## Mg4CsPAs2 [P4/mmm]
PBEsol results
remark: doubtful
static k value: 13.9

## Na2Rh [Fm-3m], at 1 GPa
r²SCAN+SOC results
DOS within ~0.2 eV of E_F: 1.845 states/eV per atom
largest atomic spin magnetic moment: 0.772 μ_B
maximum absolute site-resolved orbital moment m_orb: 0.358 μ_B

## Ba2MgCu [R3m]
HSE06 results
remark: without LO-TO splitting
top zone-centre optical mode: 204 cm-1

## Y3AuAg2 [P-3m1]
PBEsol results
remark: without LO-TO splitting
top zone-centre optical mode: 147 cm-1

## InAgPdPt [Cmm2]
PBEsol results
DOS within ~0.4 eV of E_F: 0.298 states/eV per atom
maximum phonon frequency at Γ (simulation cell): 191.4 cm-1

## SnScMg2 [P4/mmm], +2.4% (001) biaxial strain
r2SCAN results
volume per atom: 22.4 Å^3/atom

## LiNbO3-type ZnTiO3 [R3c], +0.8% uniaxial strain along [1-100]
PET-MAD-S 1.6 (machine-learned potential) results
volume per atom: 10.3 Å^3/atom

## ZnHg2Se3 [Imm2]
r2SCAN results
a-axis lattice constant: 4.221 angstrom
D_calc: 7.199 g/cm3
average nearest-neighbor distance ⟨d_NN⟩: 2.529 angstrom
average distance d_avg from Hg to the 4 nearest atoms: 2.670 angstrom

## Al3B2As4Sb [R3m]
MACE-MPA-0 (machine-learned potential) results
lowest q = 0 optical phonon frequency ν_opt (minus sign if imaginary): 43.79 cm-1

## Ni3Pt6Co2Fe [C2/m]
r2SCAN results
average distance d_avg from Fe to the 12 nearest atoms: 2.667 angstrom
average distance d_avg from Co to the 12 nearest atoms: 2.667 angstrom

## CoAlF6 [R-3]
r2SCAN results
remark: doubtful: the run may have ended in a false, metastable or unconverged electronic or spin state
DOS within ~0.2 eV of E_F: 0.649 states/eV per atom
spin polarization near the Fermi level: -100 %

## MgCu2SiS3Te [Cm]
HISS results
calculated E_gap: 2.66 eV